non-crystalline Si0.85B0.15O0.203N1.148 by r²SCAN+rVV10 (remark: a learned potential made the glass) -> isochoric specific heat capacity from harmonic phonons at 100 K 0.166 kJ/(kg K), isochoric specific heat capacity from harmonic phonons at 150 K 0.318 kJ/(kg K), isochoric specific heat capacity from harmonic phonons at 200 K 0.462 kJ/(kg K), isochoric specific heat capacity from harmonic phonons at 250 K 0.591 kJ/(kg K), isochoric specific heat capacity from harmonic phonons at room temperature 0.702 kJ/(kg K), isochoric specific heat capacity from harmonic phonons at 400 K 0.873 kJ/(kg K)